| Compound | System | Functional | Remark | Result |
|---|---|---|---|---|
| gaseous ScCl3(NMe3) | name: trichloro(trimethylamine)scandium | binary-encounter-Bethe (BEB) theory on Hartree-Fock orbitals with an ωB97M-V threshold | not checked against measurements | total electron-impact ionization cross section at 12 eV 0.153 Å²; total electron-impact ionization cross section at 15 eV 2.41 Å²; total electron-impact ionization cross section at 20 eV 7.35 Å²; total electron-impact ionization cross section at 30 eV 14.5 Å²; total electron-impact ionization cross section at 50 eV 20.5 Å²; total electron-impact ionization cross section at 70 eV 21.8 Å² |
| gaseous 1,3-C4F6 | name: hexafluoro-1,3-butadiene | binary-encounter-Bethe (BEB) theory on G0W0 levels//ωB97X-D3(BJ) | not checked against measurements | total electron-impact ionization cross section at 12 eV 0.194 Å²; total electron-impact ionization cross section at 15 eV 0.648 Å²; total electron-impact ionization cross section at 20 eV 2.06 Å²; total electron-impact ionization cross section at 30 eV 5.93 Å²; total electron-impact ionization cross section at 50 eV 10.4 Å²; total electron-impact ionization cross section at 70 eV 12.3 Å² |
| gaseous CuF(OH) | name: fluoro(hydroxo)copper | binary-encounter-Bethe (BEB) theory on G0W0 levels//ωB97X-D3(BJ) | not checked against measurements | total electron-impact ionization cross section at 12 eV 0.00130 Å²; total electron-impact ionization cross section at 15 eV 0.361 Å²; total electron-impact ionization cross section at 20 eV 1.46 Å²; total electron-impact ionization cross section at 30 eV 3.20 Å²; total electron-impact ionization cross section at 50 eV 5.09 Å²; total electron-impact ionization cross section at 70 eV 5.91 Å² |
| gaseous RhOF2 | name: difluorooxorhodium | binary-encounter-Bethe (BEB) theory on Hartree-Fock orbitals with an ωB97M-V threshold | not checked against measurements | total electron-impact ionization cross section at 12 eV 0.00828 Å²; total electron-impact ionization cross section at 15 eV 0.131 Å² |